{"formula": "interstitial H in a-InGaZnO4 cooled at a rate of 270 K ps⁻¹", "case": "simulation cell of 168 atoms, sample ID 4", "xc": "DD-PBE0", "remark": "a learned potential made the glass; not checked against measurements", "thermodynamic transition level (+1/-1) below E_C (most favorable site per charge state, only hydride configurations at q = -1) [eV]": -0.34, "thermodynamic (+1/-1) level measured downwards from the conduction band minimum, with the site optimized separately for each charge state [eV]": 0.11}